Computed values

m-HfO<sub>2</sub> (112) twin boundary
functional: GGA-PBEsol
remark: from thin grains and few k-points, so it can be tenths of an eV off; the two grains' band edges are offset, which narrows the gap; a lower structure may exist
position of the highest occupied level relative to the bulk valence band edge: -0.03 eV
lowest unoccupied level relative to the bulk conduction band minimum: 0.18 eV

Σ = 3 [1-10] (11-1)//(-1-15) asymmetrical tilt boundary in NaCl-type MgO
functional: GGA-PBEsol
remark: from thin grains and few k-points, so it can be tenths of an eV off; the two grains' band edges are offset, which narrows the gap
position of the highest occupied level relative to the bulk valence band edge: 0.19 eV
lowest unoccupied level relative to the bulk conduction band minimum: -1.18 eV

the Σ67 (337)[1-10] symmetric tilt grain boundary in diamond-cubic C
functional: r²SCAN
remark: from thin grains and few k-points, so it can be tenths of an eV off; a lower structure may exist
position of the highest occupied level relative to the bulk valence band edge: -0.30 eV
lowest unoccupied level relative to the bulk conduction band minimum: -0.38 eV

Σ13 (320)[001] symmetric tilt grain boundary in rutile TiO2
functional: r²SCAN
remark: from thin grains and few k-points, so it can be tenths of an eV off; the two grains' band edges are offset, which narrows the gap; may depend on the cell's size
position of the highest occupied level relative to the bulk valence band edge: -0.20 eV
lowest unoccupied level relative to the bulk conduction band minimum: -0.23 eV

Σ59 (7-13)[11-2] symmetric tilt grain boundary in diamond-cubic Si
functional: r²SCAN
remark: from thin grains and few k-points, so it can be tenths of an eV off
position of the highest occupied level relative to the bulk valence band edge: -0.01 eV
lowest unoccupied level relative to the bulk conduction band minimum: 0.19 eV